triclinic Cu6PtO8 (P-1) by r2SCAN+U → bulk modulus 127 GPa
triclinic Mo9O23F8 (P1) by r2SCAN+U+rVV10 → formation energy -2.01 eV per atom